At the r2SCAN+U level, Co2NiO2F4 (P42/mnm, tetragonal) shows an energy of formation of -1.73 eV/atom.
At the r2SCAN+rVV10 level, CuZnVSe4 (I-4) shows an energy of formation of -0.53 eV/atom.
At the r2SCAN meta-GGA level, InIr2Er (P63/mmc, hexagonal) shows an energy of formation of -0.54 eV/atom.
According to r2SCAN meta-GGA, OsBa2LiO6 (Fm-3m, cubic) has an energy of formation of -2.26 eV/atom.
At the HSE06 hybrid DFT level, cesium cadmium triiodide (Cmmm, orthorhombic) shows an energy of formation of -1.11 eV/atom.
According to r2SCAN meta-GGA, ZrMoZn (Imma) has an energy of formation of -0.15 eV/atom.
At the PBE0 level, LiAl(SO4)2 (P-4) shows an energy of formation of -1.92 eV/atom.
At the r2SCAN meta-GGA level, Bi2AgKSe4 (Imma, orthorhombic) shows an energy of formation of -0.58 eV/atom.